crystal; space group; case; method; result
TaW3S3Se5; P1; Bi_W (next to 1 S and 5 Se), 1 out of 6; r²SCAN+D3(BJ); "lattice parameter a 3.387 Å; b 5.879 Å; lattice parameter c 12.99 Å; average of the 6 shortest interatomic distances from the doping site 2.725 Å; relative change in volume per atom 5.066 %"
Bi3Sb2Se2; P-1; -; GGA-PBEsol; "lattice parameter a 4.309 Å; b 7.351 Å; lattice parameter c 7.608 Å; mass density 7.848 g/cm3; average nearest-neighbour interatomic distance 2.902 Å; average bond length from Sb to its 5 closest atoms 3.093 Å"
Hf3VZn8; Cm; Al_Zn (site 2 of 4), 1 out of 24; GGA-PBEsol; "lattice parameter a 8.753 Å; b 5.053 Å; lattice parameter c 8.781 Å; average of the 6 shortest interatomic distances from the doping site 2.563 Å; relative change in volume per atom 0.259 %"
Hf3VO8; C2/m; -; r2SCAN meta-GGA; "lattice parameter a 9.449 Å; b 6.336 Å; lattice parameter c 4.755 Å"
LaPd4P2; P42/mnm; -; r2SCAN meta-GGA; "lattice parameter a 7.863 Å; lattice parameter c 3.790 Å"
Ag6GaSn; P4/mmm; Pb_Ag (next to 8 Ag and 4 Ga), 1 out of 24; r2SCAN meta-GGA; "lattice parameter a 4.216 Å; lattice parameter c 8.268 Å; average of the 12 shortest interatomic distances from the doping site 3.031 Å; relative change in volume per atom 2.723 %"
Bi2O2Se; I4/mmm; Nb_Bi, 1 out of 10; r2SCAN meta-GGA; "lattice parameter a 3.874 Å; lattice parameter c 12.15 Å; average of the 4 shortest interatomic distances from the doping site 2.107 Å; relative change in volume per atom -2.059 %"
Mg5Pd6Sn; P2/m; Au_Pd (next to 7 Mg, 6 Pd and 1 Sn), 1 out of 12; r2SCAN meta-GGA; "lattice parameter a 4.545 Å; b 6.292 Å; lattice parameter c 7.152 Å; average of the 14 shortest interatomic distances from the doping site 2.964 Å; relative change in volume per atom 0.996 %"